Calculated properties

formula; symmetry; method; ⟨d⟩ from the Zr site to its 12 NNs [Å]
Zr₂SiGe; C2/m; r2SCAN; 3.036